LaSr (P-6m2) was studied in AM05, where its frequency of the lowest Γ-point optical mode (negative values denote imaginary frequencies) equals 54.20 cm-1.
w-BN (P63mc) (+0.8% biaxial strain in the (10-10) plane) was studied in DFT (PBEsol), where its frequency of the lowest Γ-point optical mode (negative values denote imaginary frequencies) equals 466.2 cm-1 and its average electronic part of the relative permittivity equals 4.661. Measurements on unstrained BN (zincblende, F-43m) find an electronic permittivity of 4.5.
Within DFT (PBEsol), KNbH3 (Pm-3m) (-2% biaxial strain in the (111) plane) is found to have a frequency of the lowest Γ-point optical mode (negative values denote imaginary frequencies) of 176.8 cm-1.
Within DFT (r2SCAN), ordered Cd0.75Zn0.25Se0.5Te0.5 (P3m1) (under uniaxial strain of -4.5% in the [0001] direction) is found to have a frequency of the lowest Γ-point optical mode (negative values denote imaginary frequencies) of 20.43 cm-1.
ScGa2AlO6 (Cm) was studied in DFT (PBE), where its frequency of the lowest Γ-point optical mode (negative values denote imaginary frequencies) equals 93.10 cm-1.
Within rev-vdW-DF2, BAs (P63/mmc) ((0001) biaxial strain, ε = +3%) is found to have a frequency of the lowest Γ-point optical mode (negative values denote imaginary frequencies) of 26.23 cm-1.
Within MACE-MPA-0 (machine-learned potential), RhCoRu (P3m1) is found to have a frequency of the lowest Γ-point optical mode (negative values denote imaginary frequencies) of 103.1 cm-1.
ReWCa2O6 (Fm-3m) was studied in CHGNet 0.3.0 (machine-learned potential), where its frequency of the lowest Γ-point optical mode (negative values denote imaginary frequencies) equals -224.8 cm-1.
Within MACE-MPA-0 (machine-learned potential), Hf2PbSrO6 (P4/mmm) is found to have a frequency of the lowest Γ-point optical mode (negative values denote imaginary frequencies) of -89.45 cm-1.
PdNi4Zr (F-43m) was studied in SevenNet-l3i5 (machine-learned potential), where its frequency of the lowest Γ-point optical mode (negative values denote imaginary frequencies) equals 109.7 cm-1.
MgB2ZrO6 (R-3) was studied in MACE-MPA-0 (machine-learned potential), where its frequency of the lowest Γ-point optical mode (negative values denote imaginary frequencies) equals 150.8 cm-1.
Within SevenNet-0 (machine-learned potential), Co3IrGeSi3 (Pm) is found to have a frequency of the lowest Γ-point optical mode (negative values denote imaginary frequencies) of 103.2 cm-1.
Within DFT (PBE), CoNa5SO2 (P4/mmm) is found to have a frequency of the lowest Γ-point optical mode (negative values denote imaginary frequencies) of 77.95 cm-1.
Within MACE-MPA-0 (machine-learned potential), ordered Hg0.5Zn0.5S0.625Se0.375 (Cm) is found to have a frequency of the lowest Γ-point optical mode (negative values denote imaginary frequencies) of 23.41 cm-1.
Within PET-OMat-S (machine-learned potential), ordered AlSb0.5As0.5 (R3m) ((0001) biaxial strain, ε = -2.4%) is found to have a frequency of the lowest Γ-point optical mode (negative values denote imaginary frequencies) of 57.10 cm-1.
NbTaMgO6 (P-421m) was studied in SevenNet-l3i5+D3(BJ) (machine-learned potential), where its frequency of the lowest Γ-point optical mode (negative values denote imaginary frequencies) equals -50.39 cm-1.
LiLaZrTiO6 (P2/m) was studied in DFT (r2SCAN), where its frequency of the lowest Γ-point optical mode (negative values denote imaginary frequencies) equals -255.0 cm-1.
BiSc6AlN8 (Pmm2) was studied in MACE-MPA-0 (machine-learned potential), where its frequency of the lowest Γ-point optical mode (negative values denote imaginary frequencies) equals -224.4 cm-1.
AlInNSb (P3m1) (under uniaxial strain of +2% in the [0001] direction) was studied in DFT (PBE), where its frequency of the lowest Γ-point optical mode (negative values denote imaginary frequencies) equals 63.71 cm-1.
ordered SnS0.5Se0.5 (P4/mmm) (under uniaxial strain of +0.8% in the [100] direction) was studied in WC, where its frequency of the lowest Γ-point optical mode (negative values denote imaginary frequencies) equals -57.60 cm-1.
ZnSn4Te5 (I4/mmm) was studied in PET-OMAD-S (machine-learned potential), where its frequency of the lowest Γ-point optical mode (negative values denote imaginary frequencies) equals -74.41 cm-1.
Within PET-OMat-S (machine-learned potential), Al9WTi2 (P4/mmm) is found to have a frequency of the lowest Γ-point optical mode (negative values denote imaginary frequencies) of 88.18 cm-1.
HfGeO4 (I41/a) was studied in DFT (PBEsol), where its frequency of the lowest Γ-point optical mode (negative values denote imaginary frequencies) equals 142.1 cm-1, its average electronic part of the relative permittivity equals 4.701, its n_∞ (orientational average) equals 2.168 and its linear birefringence (e-ray index minus o-ray index) equals -0.065.
Within GFN1-xTB (tight binding), InGaPAs (R3m) (-0.75% uniaxial strain along [0001]) is found to have a frequency of the lowest Γ-point optical mode (negative values denote imaginary frequencies) of 33.38 cm-1.